r2SCAN run on Er4Rh7Sb6 (erbium rhodium antimonide) (Im-3m) finished: DOS at the Fermi level = 0.46 per eV per atom
r2SCAN run on CsYB4H16 (I41/a) finished: 1s-projected electron count per H site in the occupied bands = 1.0, centroid of the occupied H 1s PDOS (E_VBM = 0) = -1.98 eV
r²SCAN+rVV10 run on NpSe2Br2 (C2/m) finished: Se–Se nearest-neighbor distance = 2.32 angstrom, minimum neptunium–bromine bond distance d_min = 2.87 angstrom
r2SCAN run on HfAu5 intermetallic (C2/m) finished: resistivity–mean free path product along the worst axis = 16.5 ×10⁻¹⁶ Ω m²
r²SCAN+rVV10 run on Ba8IrZn2 intermetallic (C2/m) finished: shear modulus G = 4.4 GPa, Young's modulus (Y) = 11.6 GPa, Poisson's coefficient ν = 0.33, mass per unit volume = 4.31 g/cm³, bulk modulus under hydrostatic loading = 11.0 GPa, universal anisotropy = 2.7
r2SCAN run on InHf4GeC2 (P-6m2) finished: C11 = 291 GPa, C12 = 79.5 GPa, C13 = 82.9 GPa, C33 = 279 GPa, C44 = 102 GPa
r2SCAN run on Ti2Au6Zn intermetallic (C2/m) finished: modulus of the zinc nuclear quadrupole coupling e²Qq/h = 2.69 MHz, Zn NQR frequency ν_NQR (highest line) = 0.734 MHz
r2SCAN run on CaMgPt2 intermetallic (Pmmm) finished: reflectance at 450 nm = 60 %, reflectance at 550 nm = 67 %, reflectance at 633 nm = 70 %, reflectance at 650 nm = 71 %
r2SCAN run on Ca2Ir3AuGa4 intermetallic (P-4m2) finished: formation enthalpy = -0.6 eV per atom
r²SCAN+rVV10 run on C8H12FNO4S (P-1) finished: effective electron mass at 3° to the a direction = 3.4 m0, electron effective mass along an axis tilted 10 degrees from [011] = 28 m0
r2SCAN run on ScTiAl2 intermetallic (P4/mmm) finished: magnetic moment = 0.0 μB/atom
r2SCAN run on NaPuC2O6 (Pmc21) finished: VB effective density of states at 300 K = 8.1e+20 per cm³, E(VB) − E(VB−1) in the spin channel of the valence-band maximum = 0.00 eV, separation of the valence-band edges of the two spin channels = 0.21 eV
r2SCAN run on VRh2Pt6 intermetallic (C2/m) finished: mean atomic volume = 15 Å³/atom
r2SCAN run on Hf2Ir5Pt intermetallic (Pbam) finished: plasma frequency ω_p = 4.63 eV, Fermi velocity v_F (rms) = 5.06 ×10⁵ m/s, bulk resistivity × electron mean free path = 12.5 ×10⁻¹⁶ Ω m², smallest principal plasma frequency = 4.11 eV, largest principal value of ω_p = 5.08 eV, ρλ along the most favorable axis = 10.3 ×10⁻¹⁶ Ω m²
r²SCAN+rVV10 run on Ni2TaTe2Se (P21/m) finished: electronic density of states N(E_F) with SO coupling = 0.36 per eV per atom
r2SCAN run on NaPmPt4 intermetallic (F-43m) finished: C11 = 230 GPa, C12 = 122 GPa, C44 = 82.0 GPa
r2SCAN run on BaAu4In2 intermetallic (I4/mmm) finished: CIELAB lightness = 86, CIELAB a* = 0.00, b* value = 4, colour coordinate C* (CIELAB) = 4
HSE06 run on ZnFe(O2)F5 (Imma) finished: computed band gap E_g = 4.6 eV
r2SCAN run on Ti3CrRh2 (P4/mmm) finished: magnetic moment = 0.1 μB/atom
r²SCAN+rVV10 run on CaBaAsH (P63mc) finished: H-site V_zz = 0.11 ×10²¹ V/m², H-site field-gradient asymmetry parameter = 0.00, modulus of the hydrogen nuclear quadrupole coupling e²Qq/h = 0.0076 MHz, H NQR frequency ν_NQR (highest line) = 0.0057 MHz
r2SCAN run on Y3Ru2Ga9 (Immm) finished: 4d-projected electron count per Y site in the occupied bands = 2.1, normalized first moment of the occupied Y 4d projected density of states about E_F = -2.56 eV, 4d-projected electron count per Ru site in the occupied bands = 7.5, normalized first moment of the occupied Ru 4d projected density of states about E_F = -2.08 eV, 4s-projected electron count per Ga site in the occupied bands = 1.0, normalized first moment of the occupied Ga 4s projected density of states about E_F = -7.14 eV
r2SCAN run on HfEuSi2O7 (C2) finished: shear modulus G = 65.9 GPa, Young's modulus (Y) = 172 GPa, Poisson's coefficient ν = 0.30, mass per unit volume = 5.90 g/cm³, bulk modulus under hydrostatic loading = 140 GPa, universal anisotropy = 1.4
r²SCAN+rVV10 run on C16H18 (C2/c) finished: formation enthalpy = -0.1 eV per atom
r2SCAN run on Mn4PdS8 (manganese palladium sulfide) (C2/m) finished: average Bader charge of Mn = 1.31 e, average Bader charge of Pd = 0.46 e, average Bader charge of S = -0.71 e
r2SCAN run on Mg2GaVO6 (magnesium gallium vanadium oxide) (R3) finished: average Bader charge of Mg = 1.76 e, average Bader charge of Ga = 1.95 e, average Bader charge of V = 2.35 e, average Bader charge of O = -1.30 e
r2SCAN run on La5Sc4Sn4 intermetallic (I4/m) finished: magnetic moment = 0.5 μB/atom
r2SCAN run on TmHg3 intermetallic (P63/mmc) finished: CIELAB lightness = 86, CIELAB a* = 3, b* value = 5, colour coordinate C* (CIELAB) = 6
r²SCAN+rVV10 run on La5Si2Sb2 (Cmce) finished: total spin magnetic moment with spin-orbit coupling = 2.12 μB per formula unit
r²SCAN+rVV10 run on C18H12CuKN2O2 (P-1) finished: minimum carbon–hydrogen bond distance d_min = 1.08 angstrom, minimum carbon–oxygen bond distance d_min = 1.30 angstrom, minimum carbon–nitrogen bond distance d_min = 1.33 angstrom, C–C nearest-neighbor distance = 1.37 angstrom, minimum copper–nitrogen bond distance d_min = 1.91 angstrom, minimum potassium–oxygen bond distance d_min = 2.57 angstrom
r2SCAN run on CuZnGaSe3 (copper zinc gallium selenide) (Cm) finished: Cu-site V_zz = 2.03 ×10²¹ V/m², Cu-site field-gradient asymmetry parameter = 0.41, modulus of the copper nuclear quadrupole coupling e²Qq/h = 10.8 MHz, Cu NQR frequency ν_NQR (highest line) = 5.55 MHz, Zn-site V_zz = 1.48 ×10²¹ V/m², Zn-site field-gradient asymmetry parameter = 0.91
r2SCAN run on YRhAu2 intermetallic (I-4m2) finished: reflectance at 450 nm = 53 %, reflectance at 550 nm = 55 %, reflectance at 633 nm = 55 %, reflectance at 650 nm = 55 %
r2SCAN run on CrRuIrGa intermetallic (F-43m) finished: C11 = 408 GPa, C12 = 174 GPa, C44 = 169 GPa